Calculated properties

r²SCAN predicts that Ag substituting for Ti (site 5 of 5) in Zr3Ti5Si8 (space group Pm) (10% Ag) has an electronic density of states near the Fermi level (within about 0.4 eV) of 0.411 states/eV per atom.
HSE06 gives a (11-20)-oriented surface of MoRu2Co (space group P-6m2) (d_slab = 8.1 Å) (remark: doubtful: it includes the strain energy of another functional's geometry) a surface energy γ of 2.13 J m⁻².
HSE06 predicts that a Li atom occupying a Cu lattice site in LaYPdCu (space group F-43m) (substituted fraction x = 1/8) has an electronic density of states near the Fermi level (within about 0.4 eV) of 0.587 states/eV per atom.
r²SCAN predicts that a Ge atom occupying an As lattice site (site 2 of 2) in Ga3As2Sb (space group P31m) (substituted fraction x = 1/12) (remark: doubtful) has a substitution energy of 1.01 eV.